Calculated properties

- bare wurtzite ZnO(10-10), surface Zn atom (bonded to 3 O, and to F of the adsorbate; level with the adsorbate-free surface's top heavy atom) beside reacted ClF3 (split into ClF2 (on O and Zn) and F (on Zn)), coverage 0.75 per nm²: PBEsol ΔSCF on r2SCAN+rVV10 geometries (remark: its lab check passed, but had no case like this; other products may be lower) XPS chemical shift of Zn 2p3/2 from the substrate component 0.15 eV
- 6-layer stack of BN in Ab Bc Ab Ca Ab Bc stacking, site letters run upward through the stack, cations lowercase and anions uppercase: r2SCAN+rVV10 (remark: not checked against measurements) average electrostatic potential at the atoms of layer 5 relative to those of layer 4 (layers numbered from the bottom) 118.6 mV, upward e⁻ transfer (layer 4 → layer 5) -3.25 ×10¹² cm⁻², average electrostatic potential at the atoms of layer 6 relative to those of layer 5 (layers numbered from the bottom) 93.9 mV, upward e⁻ transfer (layer 5 → layer 6) -2.95 ×10¹² cm⁻²
- orthorhombic Hf0.5Zr0.5O2(100) on amorphous SiO2, O vacancy with added Cl (charge 0; spin moment 1 μB; 0.6 Å into the orthorhombic Hf0.5Zr0.5O2 from the interface; nearest its centre are Cl at 0.0 Å, Zr at 2.4 Å and Hf at 2.5 Å) in a stack: PBEsol on HSE06 geometries (remark: atoms' shifts narrowly missed their lab check; one small model of the interface; the alloy is an ordered stand-in) defect-induced initial-state Zr 3d core-level shift for one atom 2.4 Å from the defect center -0.26 eV, defect-induced initial-state Hf 4f core-level shift for one atom 2.5 Å from the defect center 0.51 eV, defect-induced O 1s core-level binding energy shift (initial-state approximation, single atom at 2.7 Å from the defect centre, lower-valued of 2 groups there) -0.04 eV, change in O 1s binding energy on introducing the defect (initial-state model, single atom, higher in value of 2 kinds of site 2.7 Å from the defect centre) 0.10 eV, defect-induced O 1s core-level binding energy shift (initial-state approximation, single atom at 2.8 Å from the defect centre, lower-valued of 2 groups there) -0.03 eV, defect-induced initial-state O 1s binding-energy shift averaged over 2 atoms 2.8 Å from the defect center (higher-valued of 2 site types at that distance) 0.17 eV
- an O vacancy near the interface of HfO2 on GaN(0001), 3.7 Å into the amorphous HfO2 from interface 1, the Ga face, (0001), of GaN against HfO2, at a site bonded to 3 Hf: HISS (remark: one site in one model; one charge is only metastable; includes a wider rearrangement of the stack; not converged with the cell's size; a lower structure may be missing; the same calculation in HSE06 missed its lab check) ε(+2/+1) − E_VBM, GaN 4.10 eV
- 2H-MoTe2 (P63/mmc) with Nb on 4.17% of the Mo sites (5.4×10²⁰ cm⁻³), bulk layered crystal, periodic array of neutral dopants, at the undoped r2SCAN+rVV10 lattice, no spin-orbit coupling: TASK on r2SCAN+rVV10 geometries (remark: not checked against measurements; the sampled k-points may miss some valleys) depth of the Fermi level below the VBM (pristine host, same hole density, compensating jellium) 0.131 eV
- supported indium cluster of 2 atoms on uncovered CoSi2(111) (Si-Co-Si trilayer-terminated), lowest-energy structure lying parallel to the surface: r2SCAN+rVV10 shortest In-In distance in the cluster 3.85 Å, shortest distance to a surface Si atom 2.87 Å, cluster charge by Bader (QTAIM) partitioning 0.82 e, cluster net spin magnetic moment from Hirshfeld analysis 0.0 μB, adhesion energy relative to the free cluster frozen in its supported geometry (positive = bound) 5.74 eV
- HCO adsorbate on ruthenium (10-15) with ethylbenzene preadsorbed at an areal density of 1.8 nm⁻², 1.69 nm² cell, PhEt: ethylbenzene: rev-vdW-DF2 nearest surface Ru distance from adsorbate C 1.94 Å, nearest surface Ru distance from adsorbate O 2.09 Å, intra-adsorbate C–H bond length 1.12 Å, intra-adsorbate C–O bond length 1.29 Å
- wurtzite AlN (P63mc), Be on Al's site, charge 0, spin 1/2, about C3v symmetry, nucleus: Al with 4 N at 1.89 to 1.91 Å, 4.97 Å from the atom with the most spin, mean of 3 alike: r2SCAN on HSE06 geometries (remark: the isotropic part lacks core polarization) ²⁷Al Fermi contact coupling A_iso 2.10 MHz, ²⁷Al anisotropic hyperfine constant b (A∥ = a + 2b) 0.85 MHz
- hydroxylated (001)-oriented monoclinic ZrO2 surface with 7.5 × 10¹⁴ bridging OH/cm², band of the Si-O stretch of O bonded to Si and two Zr (mixed with the skeletal bend at Si bonded to three C and O; one mode per cell) at the reacting site after the step O-H* + SiMe3(NMe2) → O-SiMe3* + HNMe2, 1.1 nm² surface cell: GGA-PBEsol (remark: such values missed their lab check in r2SCAN+rVV10; the product may have lower forms) ω_harm 856 cm⁻¹
- α-cristobalite SiO2 (101) with silanol number αOH = 4.9 nm⁻² (single silanols), O atom (in C3H9O4Si; bonded to O and C) of the adsorbed product of the step O-SiHMe(OEt)* + O3 → O-SiH(OEt)(OOOMe)* (earlier: SiHMe(OEt)2 binds at O-H and loses OEt as EtOH), adsorbed at an areal density of 0.61/nm²: r2SCAN on r2SCAN+rVV10 geometries (remark: the product may have lower forms; less sure, as electrons probably drifted into a level that the hole pulls down) Q_Bader of O (final state, incl. core-hole charge) -0.29 e, adsorbate Bader electron gain in the core-hole state (overstates charge transfer) 0.06
- O vacancy near the Al2O3/In-terminated InP(001) interface, 0.1 Å into the amorphous Al2O3 from interface 1, the upper cation-terminated (001) face of InP against Al2O3, total charge 0, reaction: the O vacancy + H2 → 2 H on its cations: RPBE (remark: one path at one site in one model; the products have a lower arrangement; not checked against measurements) energy of the reaction-path end point relative to the neutral site and H2 at infinite separation 1.17 eV
- amorphous Ga2O3 (a-Ga2O3), Ga atom (bonded to 4 O; to 5 O without the defect; 2.33 Å from the defect) at interstitial H (charge +1; as a hydroxyl; nearest metals Ga at 2.3 Å, Ga at 2.3 Å, Ga at 2.5 Å, Ga at 2.5 Å and Ga at 3.1 Å): HSE06 on r2SCAN geometries (remark: such values missed their lab check; a learned potential made the glass; the sign means little, as η is near 1) ⁷¹Ga quadrupolar coupling constant C_Q -16.2 MHz
- ordered Mg0.5Zn0.5O (Pmc2_1), Sn_Zn, chemically ordered alloy: DD-RSH-CAM shortest Sn–O separation, defect charge +2 1.94 Å, off-center displacement of Sn (charge state +2) 0.06 Å, shortest Sn–O separation, defect charge +1 2.03 Å, off-center displacement of Sn (charge state +1) 0.01 Å, shortest Sn–O separation, defect charge 0 2.07 Å, off-center displacement of Sn (charge state 0) 0.08 Å
- Be+Zr co-substituted AlN in the zinc blende structure (cation site fractions: Be 16.7%, Zr 16.7%), fully relaxed Al32Be8Zr8N48 supercell, one special quasi-random structure: r2SCAN+rVV10 (remark: not checked against measurements) a-axis length 4.413 Å
- amorphous In-Ga-Zn oxide (In:Ga:Zn = 2:3:1), Ga atom (with a share of the trapped electrons; neighbours O at 1.87, 1.91 and 1.94 Å; nearest metal Ga at 2.39 Å; 4.64 Å from the defect) at interstitial H (charge -1; as a hydroxyl; nearest metals Ga at 2.3 Å, Zn at 2.5 Å, In at 2.6 Å, Ga at 3.1 Å and In at 3.1 Å): r2SCAN ΔSCF (remark: not checked against measurements; a learned potential made the glass; metals trap two of the electrons, and in HSE06 such forms are almost never as stable as charge +1; includes a lasting rearrangement of the glass; without the cell's charged background, about 0.2 eV higher per unit of positive charge) Ga 2p core-level binding energy shift relative to the Ga average in the defect-free film -0.24 eV
- o-HfO2 (Pca2_1), Ta_Hf-C_O associate, charge 0, spin 1/2, on the O site with 3 Hf at a mean 2.10 Å, about C1 symmetry, nucleus: O with 3 Hf at 2.04 to 2.14 Å, 2.73 Å from the atom with the most spin: PBEsol on HSE06 geometries (remark: this charge is never the stable one; the electron may be partly the host's own) Fermi contact hyperfine coupling a_iso of ¹⁷O -13.8 MHz, anisotropic ¹⁷O hyperfine coupling constant b (A∥ = a + 2b) -6.67 MHz, oxygen-17 quadrupole coupling constant (QCC) 1.54 MHz, spin-up minus spin-down electron count in the atom's Voronoi cell 0.045 electrons